Calculated properties

Formula & Case & Functional & Remark & Energy change on ligand uptake [eV] \\
\hline
hexacoordinate site on the (100) face of ScF3 & reaction ScCl* + F* + SiCl4(g) → ScCl2* + SiFCl3(g) at a top Sc atom (originally bonded to 6 F), surface area of 1.62 nm² per cell & r²SCAN+rVV10 & not checked against measurements & -0.51 \\